Calculated properties

α-cristobalite SiO₂(101) surface with 4.9 single silanol groups per nm², loss peak (mostly the O-H stretch of weakly hydrogen-bonded OH bonded to Si) in the infrared difference spectrum (after less before, reacting groups only, field normal to the surface, 20 cm-1 line width) of the step O-SiMe3* + AlMe2(OiPr) → O-AlMe(OiPr)* + SiMe4 (earlier: SiMe3(NMe2) binds at O-H and loses NMe2 as HNMe2), 1.6 nm² cell
functional: r2SCAN+rVV10
remark: such values missed their lab check in r2SCAN+rVV10; the product may have lower forms
harmonic wavenumber: 3695 cm^-1

β-Si₃N₄(0001) with NH₂ and NH coverages of 6.0 and 6.0 nm⁻², gain peak (mostly the N-H stretch of hydrogen-bonded NH2 bonded to Si; the lower in wavenumber of 2 such) in the infrared difference spectrum (after less before, reacting groups only, field normal to the surface, 20 cm-1 line width) of the step N-HfCl(NH2)2* + NH3 → N-Hf(NH2)3* + HCl (earlier: HfCl4 binds at N-H and loses Cl as HCl, then NH3 replaces the grafted group's Cl with NH2, releasing HCl (twice)), 1.5 nm² cell
functional: r2SCAN+rVV10
remark: such values missed their lab check in r2SCAN+rVV10; the product may have lower forms
harmonic wavenumber: 3232 cm^-1